| formula | symmetry | case | method | remark | result |
|---|---|---|---|---|---|
| gaseous CH2CNCCH | - | 10 Pa in 100 Pa of N2 | unimolecular rate theory on ωB97M(2)//PBE0-D3(BJ) | the same calculation in ωB97M-V missed its lab check on main-group rates; faster routes may be missing | log10 of an upper bound on the total one-step unimolecular decomposition rate in s⁻¹ (100 °C) -31.7; log10 of an upper bound on the total one-step unimolecular decomposition rate in s⁻¹ (200 °C) -21.2; log10 of an upper bound on the total one-step unimolecular decomposition rate in s⁻¹ (300 °C) -14.4; log10 of an upper bound on the total one-step unimolecular decomposition rate in s⁻¹ (400 °C) -9.8; temperature at which an upper bound on the total one-step unimolecular decomposition rate reaches 0.01 s⁻¹ 710 °C |
| second intermediate in the aqueous cleavage of the Ge-Ge bond of Ge(OH)-Ge at a corner of a ten-atom cage cut from germanium and capped with H, as on a (111) face (a cluster model of germanium) by HF | - | 3 further explicit waters, etchant at 1 mol/L, associative path; at this point: with the bond broken and a new group on the center | B3LYP-D4/C-PCM | - | Ge-Ge distance (bond to the leaving group) 3.760 Å; Ge-F distance (new bond) 1.876 Å; angle between the new bond and the bond to the leaving group 168 degrees |
| hydroxylated rutile SnO2(110), with 4.7 terminal OH and 4.7 bridging OH per nm² | - | ordered monolayer of the silanetriol C8H20O3Si (O-H* + R-Si(OH)3 → O-Si(OH)2R* + H2O, R = octyl), 3.11 molecules per nm², 2 per cell | optB88-vdW on rev-vdW-DF2 geometries | not checked against measurements; sensitive to the slab's thickness; the silanes aren't cross-linked | reaction energy per molecule (from the uncoated surface and the gas, negative if favourable) -1.40 eV |
| CH₂CCH(CH₂)O* → CH₂CH(O)CCH* + H* on Ir(100) | - | - | harmonic transition-state theory on optB88-vdW//rev-vdW-DF2 | the same calculation in rev-vdW-DF2 missed its lab check on barriers | log10 of the forward rate constant in s⁻¹ (200 °C) 9.7; log10 of the forward rate constant in s⁻¹ (300 °C) 10.3; log10 of the forward rate constant in s⁻¹ (400 °C) 10.7; log10 of the backward rate constant in s⁻¹ (300 °C, per site at unit coverages) 7.1 |
| adsorbate-free hexagonal La₂O₃(0001) | - | C atom (bonded to O and 2 C, and to O of the surface) of intact adsorbed acetylacetone (enol), coverage 0.83 per nm² | r²SCAN ΔSCF on r²SCAN+rVV10 geometries | its lab check passed, but had no case like this; at best metastable, as a reacted form is lower; a little less sure, as it converged slowly | core-level C 1s binding energy (from the vacuum level of the adsorbate-free surface, calibrated to one measured line) 292.28 eV |
| trigonal Ni₂Al₃ | P3̄m1, #164 | dissolved Cu, rich limits set by the pure elements or spontaneous vacancies, ignoring other compounds | RPBE on r²SCAN geometries | the same calculation in r2SCAN missed its lab check; this route is in doubt | equilibrium activation energy of diffusion by Al vacancies, from its most stable site (Ni-rich) 2.67 eV; equilibrium activation energy of diffusion by Al vacancies, from its most stable site (Al-rich) 5.56 eV |
| reaction Ni(CH2CHCH2)Cp(g) + 8 HCOOH(g) → Ni(s) + 16 CO(g) + 13 H2(g) | - | - | r²SCAN+rVV10//rev-vdW-DF2 | this method missed its lab check, putting depositions too far uphill | electronic reaction energy 20.19 eV; reaction free energy with each gas at 1 bar (200 °C) 3.73 eV; reaction free energy with each gas at 1 bar (300 °C) 0.99 eV; reaction free energy with each gas at 1 bar (400 °C) -1.77 eV |
| diamond-cubic germanium | Fd3̄m, #227 | substitutional Cr (CrGe), at the measured lattice, charge -1, spin 3/2, about C3v symmetry, nucleus: Ge with 4 Ge at 2.42 to 2.45 Å, 4.12 Å from the atom with the most spin, mean of 3 alike | HSE06 | may be spin-contaminated; sensitive to the k-mesh; rough, as it's sensitive to the k-mesh; the isotropic part lacks core polarization | isotropic ⁷³Ge hyperfine coupling a -6.93 MHz; axial ⁷³Ge hyperfine coupling b (A∥ = a + 2b) -0.19 MHz |
| a-Ga-Zn-O (cation ratio Ga:Zn = 2:1) | - | O atom (bonded to 1 Ga and 2 Zn; 3.23 Å from the defect) at an O vacancy (charge +2; the missing O was bonded to 3 Ga; nearest metals Ga at 1.7 Å, Ga at 1.9 Å, Ga at 2.5 Å, Ga at 3.3 Å and Zn at 3.3 Å) | r2SCAN | not checked against measurements; a learned potential made the glass; includes a lasting rearrangement of the glass; without the cell's charged background, about 0.2 eV higher per unit of positive charge; with the core hole its sign may differ | initial-state O 1s binding-energy shift (relative to its element's mean in the defect-free film) 0.34 eV; initial-state O 1s binding-energy shift (relative to the same atom without the defect) 0.79 eV |
| initially bare diamond(100), with symmetric dimers (2×1), after adsorbing 7.9 HCl per nm² | - | 1.01 nm² cell | r²SCAN+rVV10 | r2SCAN+rVV10's magnetism here may be an artefact; this method missed its lab check on level shifts | highest occupied level of the slab's upper half (relative to vacuum) -6.58 eV; lowest unoccupied level of the slab's upper half (relative to vacuum) -1.57 eV |
| In-Ga-Zn oxide (amorphous, 2:3:1 metal atomic ratio) | - | O atom (bonded to 1 In and 2 Ga; 2.65 Å from the defect) at an O vacancy (charge +2; the missing O was bonded to 1 In, 1 Ga and 1 Zn; nearest metals Zn at 2.3 Å, In at 2.4 Å, Ga at 2.6 Å, In at 3.0 Å and In at 3.2 Å) | r2SCAN | such values missed their lab check; a learned potential made the glass; includes a lasting rearrangement of the glass; the sign means little, as η is near 1 | quadrupole coupling C_Q of ¹⁷O 4.29 MHz; field-gradient asymmetry η 0.91 |
| wurtzite gallium nitride | P6₃mc, #186 | Ca-Si pair (CaGa–SiGa), charge 0, C1 symmetry, atom: the defect's Si, with 4 N as neighbours | r2SCAN | - | on-site force constant (stiffest axis, with all other atoms held) 35.9 eV/Å²; on-site force constant (middle axis, with all other atoms held) 29.6 eV/Å²; on-site force constant (softest axis, with all other atoms held) 27.4 eV/Å² |
| gaseous Zr(OMe)4(NHMe2)⁺ | - | doublet, in loosely held pieces, cation of: (dimethylamine)tetramethoxozirconium | ωB97X-D3(BJ) | DFT may falsely share the charge between the ion's pieces | zero-point energy 7.035 eV |
| fluorinated α-Al2O3(0001), with 10.2 F per nm² | - | reaction Al* + F* + Hdmae(g) → Al(dmae)* + HF(g) (dmae = 2-dimethylaminoethoxide) at a top Al atom (originally bonded to 3 F and 3 O), in a rebuilt form of the surface, 1.37 nm² cell | HSE06-D3(BJ)//r²SCAN+rVV10 | not checked against measurements; the surface has many rebuilt forms, and lower ones may exist | reaction energy of the ligand's uptake -2.34 eV |
| t-phase Hf₀.₅Zr₀.₅O₂ (space group P42/nmc) with 9.38 cation% Sc and 9.38 cation% P | - | stress-free, one quasi-random Hf13Zr13Sc3P3O64 cell | r²SCAN+rVV10 | the tetragonal cell is distorted, and is tetragonal only on average; the cell is held, and may deform if free | mean Born effective charge of Sc 4.04 e; mean Born effective charge of Hf 5.23 e; mean Born effective charge of Zr 5.33 e; mean Born effective charge of P 4.07 e; mean Born effective charge of O -2.52 e |
| initially bare anatase TiO₂(001) after replacing 1.6 O per nm² with S | - | 1.28 nm² cell | r²SCAN+rVV10 | the starting surface has a lower form | highest occupied level of the slab's upper half (relative to vacuum) -6.24 eV; lowest unoccupied level of the slab's upper half (relative to vacuum) -5.16 eV |
| trigonal Pt₂Al₃ | P3̄m1, #164 | free-standing 2.99 nm thick (10-10) film, 25 atomic layers, both faces Al-terminated, 300 K, current along [1-210] | PBEsol on rescaled r²SCAN geometries | not checked against measurements | ballistic conductance per width 16.1 G₀/nm; ballistic conductance per cross-sectional area 0.418 ×10¹⁵ S/m²; ratio to the bulk's ballistic conductance per area 0.862; ratio to the bulk's conductivity (at the same constant relaxation time) 0.781 |
| substitutional Mn on the Ru sublattice at the Σ9 (221)/[11̄0] STGB in CsCl-type RuAl | - | one solute atom per 0.80 nm² | r2SCAN | not checked against measurements; the fracture surfaces are metastable | Rice-Wang change in the work of separation per solute atom (negative if embrittling) (solute at its most stable site on either fracture surface) -0.89 eV; change in the work of separation per area (solute at its most stable site on either fracture surface) -0.18 J/m²; free-surface segregation energy from a substitutional site in bulk RuAl (negative if bound) (solute at its most stable site on either fracture surface) -1.23 eV |
| amorphous In-Ga oxide (In:Ga = 1:1) | - | O atom (bonded to 2 In and 1 Ga; 2.68 Å from the defect) at interstitial H (charge -1; as H on metal; nearest metals Ga at 1.5 Å, Ga at 1.7 Å, Ga at 2.9 Å, In at 3.0 Å and In at 3.3 Å) | r2SCAN | not checked against measurements; a learned potential made the glass; usually not the lowest form at this charge; without the cell's charged background, about 0.2 eV higher per unit of positive charge; with the core hole its sign may differ | initial-state O 1s binding-energy shift (relative to its element's mean in the defect-free film) -0.84 eV; initial-state O 1s binding-energy shift (relative to the same atom without the defect) 0.01 eV |
| the reaction CH3CH2OH* → CH2CH2OH* + H* on Mo(110) precovered with 1.7 C6H6 per nm² | - | 1.75 nm² cell | optB88-vdW//rev-vdW-DF2 | the same calculation in rev-vdW-DF2 missed its lab check on clean surfaces' barriers | activation barrier from the adsorbed reactant 0.75 eV; reverse activation barrier from the separately adsorbed products 1.21 eV |
| HCOOH* dissociation to CHOH* + O* on O/Ru(101̄5) with an initial coverage of 8.9 O atoms/nm² | - | 1.35 nm² cell | rev-vdW-DF2 | this method missed its lab check on clean surfaces' barriers; the layer rearranges into a higher form than its reference, and a lower one may exist; the barrier may be too high, as the path starts above the reactants' lowest state; the search may have missed a lower arrangement of the layer | reverse activation barrier from the separately adsorbed products 0.74 eV |
| NH₃-mediated Ge–Si bond hydrolysis in GeH(SiH₃)₂–SiH₃ (SiGe cluster model) in water | - | 3 further explicit waters, etchant at 1 mol/L, direct path with no adduct | ωB97M-V/SMD//B3LYP-D4 | this method missed its lab check; ωB97M-V's barriers for Ge and SiGe are far above those from measured etch rates | gas-phase electronic part of the Gibbs energy barrier at 25 °C 139.8 kJ/mol; continuum solvation part of the Gibbs energy barrier at 25 °C -23.9 kJ/mol; zero-point part of the Gibbs energy barrier at 25 °C 6.3 kJ/mol; thermal enthalpy part of the Gibbs energy barrier at 25 °C -1.4 kJ/mol; entropic (-TΔS) part of the Gibbs energy barrier at 25 °C 57.4 kJ/mol |
| monoclinic zirconia | - | Ga-vacancy pair (GaZr–VO), charge +2, spin 1/2, on the O site with 3 Zr at a mean 2.09 Å, about C1 symmetry, nucleus: Zr with 6 O at 2.02 to 2.20 Å, 2.18 Å from the atom with the most spin | r²SCAN on HSE06 geometries | the isotropic part lacks core polarization; in a test radical the isotropic part was over 25% off the all-electron value | axial ⁹¹Zr hyperfine coupling b (A∥ = a + 2b) 0.57 MHz |
| ordered Hf₀.₅Zr₀.₅O₂ | Pc, #7 | C-Ti pair (CO–TiHf), polar orthorhombic phase, Hf and Zr in alternate (001) planes, charge +2, at a 3-fold site of O, C1 symmetry | r2SCAN | - | mean distance from C to 2 O neighbours (for the defect's C) 1.467 Å; net spin moment 0 μB |
| initially bare monoclinic HfO2(-111), after adding 10.7 HF per nm² | - | one impact of a neutral 25 eV Ar atom, incident along the normal, on a line that passes 1.26 Å from H 0.3 Å below the top and 1.79 Å from F 0.2 Å below the top, slab at 0 K, depths below the host's highest atom, negative above it | r²SCAN molecular dynamics | the total energy wasn't well conserved; one trajectory, not a mean | kinetic energy of the slab (at 206.6 fs) 9.85 eV; kinetic energy of the slab (at 327.4 fs) 7.34 eV |
| c-silicon | - | B-Se pair (BSi–SeSi), charge 0, spin 1/2, about Cs symmetry, nucleus: Si with 4 Si at 2.36 to 2.37 Å, 8.09 Å from the atom with the most spin | HSE06 | probably depends on the cell's size | net spin on the atom (in its Voronoi cell) 0.005 electrons; net s spin on the atom (in its PAW sphere) 0.002 electrons; net p spin on the atom (in its PAW sphere) 0.001 electrons |
| cubic ordered Ga₀.₈₇₅Al₀.₁₂₅As | F4̄3m, #216 | Au-for-Ga substitution (AuGa), an ordered alloy, on the 4a site with 4 As neighbours at a mean 2.46 Å | HSE06 | may be too deep | zero phonon line (hole capture at charge -2) 0.89 eV; relaxation energy (hole capture at charge -2) 0.11 eV; mean phonon energy (hole capture at charge -2) 23 meV; lower bound on the Huang Rhys factor (hole capture at charge -2) 4.8; classical barrier to nonradiative capture (hole capture at charge -2) 1.36 eV; emission peak if radiative (hole capture at charge -2) 0.78 eV |
| structurally amorphous Ta₇₂Ti₁₈N₁₀ | - | melt-quenched | LDA on PBEsol geometries | a learned potential made the glass | density of states at the Fermi level 0.86 states/(eV atom) |
| initially bare Ta(110), after adsorbing 6.5 Cl per nm² | - | 0.92 nm² cell | r²SCAN+rVV10 | - | number of broken back bonds in the cell 0 |
| a-In-Ga-O (cation ratio In:Ga = 3:1) | - | O atom (bonded to 3 In and 1 Ga; 2.69 Å from the defect) at an O vacancy holding one H (charge -1; as H on metal; the missing O was bonded to 2 In and 2 Ga; nearest metals Ga at 1.8 Å, In at 2.3 Å, In at 2.6 Å, Ga at 3.4 Å and Ga at 3.5 Å) | r2SCAN | such values missed their lab check; a learned potential made the glass; the structure isn't a minimum in HSE06; it may ionize in a larger cell; metals trap two of the electrons, and in HSE06 such forms are almost never as stable as charge +1; includes a lasting rearrangement of the glass | quadrupole coupling C_Q of ¹⁷O -4.24 MHz; field-gradient asymmetry η 0.33 |
| HfSiO4 | I41/amd | Si on Hf's site next to Y on Hf's site, charge -1, Cs symmetry, atom: the defect's Si, with 5 O and 1 Si as neighbours | r2SCAN | - | on-site force constant (stiffest axis, with all other atoms held) 25.6 eV/Å²; on-site force constant (middle axis, with all other atoms held) 24.4 eV/Å²; on-site force constant (softest axis, with all other atoms held) 13.9 eV/Å² |
| amorphous In-Ga-Zn oxide (In:Ga:Zn = 1:1:4) | - | O atom (bonded to 2 In and 2 Zn; 2.75 Å from the defect) at an O vacancy holding one H (charge -1; as H on metal; the missing O was bonded to 1 Ga and 2 Zn; nearest metals Zn at 1.4 Å, Ga at 1.8 Å, Zn at 2.0 Å, Zn at 3.4 Å and In at 3.6 Å) | r2SCAN | such values missed their lab check; a learned potential made the glass; it may ionize in a larger cell; metals trap two of the electrons, and in HSE06 such forms are almost never as stable as charge +1 | quadrupole coupling C_Q of ¹⁷O 1.14 MHz; field-gradient asymmetry η 0.38 |